First-principles data

[PBEsol] Sr3Ga2S6 [I4/mmm] (remark: without LO-TO splitting): highest Γ-point phonon frequency = 402 cm⁻¹
[r²SCAN+D3(BJ)] magnesium orthostannate [C2/m] (remark: without LO-TO splitting): highest Γ-point phonon frequency = 718 cm⁻¹